rutile SnO2 (space group P42/mnm), Nb on Sn's site next to Zn on Sn's site, charge 0, spin 1/2, about Cs symmetry, nucleus: Sn with 6 O at 2.01 to 2.14 Å, 2.14 Å from the atom with the most spin / DFT-HSE06 (remark: the isotropic part lacks core polarization) / principal ¹¹⁹Sn hyperfine value (smallest in size) 133 MHz / principal ¹¹⁹Sn hyperfine value (middle in size) 136 MHz / principal ¹¹⁹Sn hyperfine value (largest in size) 151 MHz